Formula  Case  Functional  Remark  Result
InMe3 adsorbed on fluorinated bixbyite Y2O3(111), with 9.3 F per nm²  adsorbed without dissociation, 0.52/nm²  r²SCAN+rVV10  one of several forms of this termination  surface preparation energy (distortion to the adsorption geometry) 0.18 eV; deformation energy of the adsorbate 0.21 eV; interaction energy of the deformed adsorbate and surface -1.80 eV; non-local van der Waals contribution to the adsorption energy -0.39 eV
WCl₅ on Si₀.₅Ge₀.₅(100) whose Si–Ge dimers carry OH on Si and H on Ge, alternating sides along the row  adsorbed without dissociation, 0.82/nm²  r²SCAN+rVV10  the gap nearly closes, so it's sensitive to the cell and method; one random arrangement of the alloy  surface preparation energy (distortion to the adsorption geometry) 0.24 eV; deformation energy of the adsorbate 0.57 eV; interaction energy of the deformed adsorbate and surface -2.16 eV; non-local van der Waals contribution to the adsorption energy -0.48 eV; ΔE_ZPE on adsorption 0.02 eV; harmonic wavenumber of the highest-frequency adsorbate mode 390 cm-1
SiH3(NMe2) adsorbed on bare Si(111), with adatoms and rest atoms (2×2)  coverage 0.65 per nm², intact  r²SCAN+rVV10  at best metastable, as a reacted form is lower in r2SCAN+rVV10  surface preparation energy (distortion to the adsorption geometry) 0.10 eV; deformation energy of the adsorbate 0.25 eV; interaction energy of the deformed adsorbate and surface -1.60 eV; non-local van der Waals contribution to the adsorption energy -0.29 eV
AlEt3 adsorbed on chlorinated monoclinic HfO2(-111), with 2.3 terminal Cl and 6.9 bridging Cl per nm²  adsorbed without dissociation, 0.76/nm²  r²SCAN+rVV10  -  surface preparation energy (distortion to the adsorption geometry) 0.05 eV; deformation energy of the adsorbate 0.15 eV; interaction energy of the deformed adsorbate and surface -1.00 eV; non-local van der Waals contribution to the adsorption energy -0.48 eV
MgCp2 adsorbed on W(110), with half a layer of O in threefold hollows (2×1)  adsorbed without dissociation, 0.88/nm²  r²SCAN+rVV10  partly dissociated, with a bond stretched by over 18%  surface preparation energy (distortion to the adsorption geometry) 0.53 eV; deformation energy of the adsorbate 2.91 eV; interaction energy of the deformed adsorbate and surface -5.06 eV; non-local van der Waals contribution to the adsorption energy -0.88 eV
BF3 adsorbed on bare Pd(111)  coverage 0.95 per nm², intact  r²SCAN+rVV10  -  surface preparation energy (distortion to the adsorption geometry) 0.00 eV; deformation energy of the adsorbate 0.01 eV; interaction energy of the deformed adsorbate and surface -0.38 eV; non-local van der Waals contribution to the adsorption energy -0.21 eV; ΔE_ZPE on adsorption 0.00 eV; harmonic wavenumber of the highest-frequency adsorbate mode 1420 cm-1
Zr(NMe2)4 adsorbed on bare α-quartz SiO2(0001), closed by siloxane bridges  adsorbed without dissociation, 0.70/nm²  r²SCAN+rVV10  -  surface preparation energy (distortion to the adsorption geometry) 0.01 eV; deformation energy of the adsorbate 0.09 eV; interaction energy of the deformed adsorbate and surface -0.72 eV; non-local van der Waals contribution to the adsorption energy -0.53 eV
AlMe2(OiPr) adsorbed on 4H-SiC(0001), with one H on each top Si atom  adsorbed without dissociation, 1.02/nm²  r²SCAN+rVV10  -  surface preparation energy (distortion to the adsorption geometry) 0.01 eV; deformation energy of the adsorbate 0.05 eV; interaction energy of the deformed adsorbate and surface -0.53 eV; non-local van der Waals contribution to the adsorption energy -0.39 eV
(2,4-dimethylpentadienyl)(ethylcyclopentadienyl)ruthenium adsorbed on bare Mo(110)  coverage 0.89 per nm², intact  r²SCAN+rVV10  partly dissociated, with a bond stretched by over 18%  surface preparation energy (distortion to the adsorption geometry) 0.33 eV
RuO4 adsorbed on bare MgO(100)  coverage 0.71 per nm², intact  r²SCAN+rVV10  the gap nearly closes, so it's sensitive to the cell and method  surface preparation energy (distortion to the adsorption geometry) 0.09 eV; deformation energy of the adsorbate 0.25 eV; interaction energy of the deformed adsorbate and surface -1.38 eV; non-local van der Waals contribution to the adsorption energy -0.31 eV; ΔE_ZPE on adsorption 0.01 eV; harmonic wavenumber of the highest-frequency adsorbate mode 955 cm-1
N₂ adsorbate on the (110) face of fluorinated rutile SnO₂, 4.7 terminal F/nm² and 4.7 bridging F/nm²  adsorbed without dissociation, 0.78/nm²  r²SCAN+rVV10  -  surface preparation energy (distortion to the adsorption geometry) 0.00 eV; deformation energy of the adsorbate 0.00 eV; interaction energy of the deformed adsorbate and surface -0.17 eV; non-local van der Waals contribution to the adsorption energy -0.09 eV; ΔE_ZPE on adsorption 0.02 eV; harmonic wavenumber of the highest-frequency adsorbate mode 2433 cm-1
ZrCl₄ adsorbed on fluorinated α-Al₂O₃(0001) with 5.1 terminal F and 5.1 bridging F per nm²  adsorbed without dissociation, 0.73/nm²  r²SCAN+rVV10  -  surface preparation energy (distortion to the adsorption geometry) 1.58 eV; deformation energy of the adsorbate 1.06 eV; interaction energy of the deformed adsorbate and surface -3.80 eV; non-local van der Waals contribution to the adsorption energy -0.37 eV; ΔE_ZPE on adsorption 0.03 eV; harmonic wavenumber of the highest-frequency adsorbate mode 435 cm-1
SiH3(NiPr2) adsorbed on bare Al(111)  coverage 0.91 per nm², intact  r²SCAN+rVV10  -  surface preparation energy (distortion to the adsorption geometry) 0.00 eV; deformation energy of the adsorbate 0.06 eV; interaction energy of the deformed adsorbate and surface -0.58 eV; non-local van der Waals contribution to the adsorption energy -0.37 eV
trisilylamine adsorbed on hydroxylated bixbyite In2O3(111), with 3.4 bridging OH per nm²  adsorbed without dissociation, 0.56/nm²  r²SCAN+rVV10  at best metastable, as a reacted form is lower in r2SCAN+rVV10; a bond of the surface opens  surface preparation energy (distortion to the adsorption geometry) 1.93 eV; deformation energy of the adsorbate 3.97 eV; interaction energy of the deformed adsorbate and surface -7.40 eV; non-local van der Waals contribution to the adsorption energy -0.62 eV
OH adsorbed on hydroxylated tetragonal SrTiO3(001), SrO-ended, with 3.3 OH that bridge two Sr and 3.3 lattice OH per nm²  adsorbed without dissociation, 0.83/nm²  r²SCAN+rVV10  the real surface's reconstruction is left out; the surface is metastable, as it has a lower form  surface preparation energy (distortion to the adsorption geometry) 0.47 eV; deformation energy of the adsorbate 0.00 eV; interaction energy of the deformed adsorbate and surface -1.99 eV; non-local van der Waals contribution to the adsorption energy -0.10 eV; ΔE_ZPE on adsorption 0.13 eV; harmonic wavenumber of the highest-frequency adsorbate mode 3596 cm-1
MeOH adsorbed on GaN(10-10), with one OH on each top Ga and one H on each top N  coverage 1.01 per nm², intact  r²SCAN+rVV10  -  surface preparation energy (distortion to the adsorption geometry) 0.15 eV; deformation energy of the adsorbate 0.02 eV; interaction energy of the deformed adsorbate and surface -0.93 eV; non-local van der Waals contribution to the adsorption energy -0.17 eV; ΔE_ZPE on adsorption 0.06 eV; harmonic wavenumber of the highest-frequency adsorbate mode 3286 cm-1